* Ca2Sn3O8 (C2/m): DFT-HSE06 theoretical direct gap Eg^dir 4.60 eV, theoretical band gap with SOC 4.33 eV
* KLiCdO2 (C2/m, #12): DFT-HSE06 theoretical direct gap Eg^dir 2.80 eV
* Be2Sn2As3P (C2): DFT-HSE06 theoretical direct gap Eg^dir 1.54 eV
* In2GeSe4 (C2/m): DFT-HSE06 theoretical direct gap Eg^dir 0.91 eV, theoretical band gap with SOC 0.53 eV